{"compound": "Ga₃AsSb₂", "space_group": "No. 119", "system": "Sn(As) center, on 1 of 5 sublattice sites", "method": "DFT (LDA)", "remark": "doubtful: it includes the strain energy of another functional's geometry", "substitution energy [eV]": 0.80}
{"compound": "CSi₃", "space_group": "No. 160", "system": "(112̄0) surface plane, thickness t = 10.0 Å", "method": "DFT-PBEsol", "surface energy [J/m²]": 0.97}